crystal & symmetry & system & method & remark & ω_max(Γ) [cm⁻¹] \\
\hline
Si₂GeSb₄ & No. 11 & - & PET-OMAD-S (machine-learned potential) & without LO-TO splitting & 342 \\
WC-type NbN & P-6m2 & - & PET-OMat-S (machine-learned potential) & without LO-TO splitting & 531 \\
InSbSe₃ & No. 160 & +0.75% biaxial strain in the (0001) plane & MACE-MPA-0+D3(BJ) (machine-learned potential) & without LO-TO splitting & 213 \\
Fe₃CrO₆ & No. 146 & - & CHGNet 0.3.0 (machine-learned potential) & without LO-TO splitting & 560 \\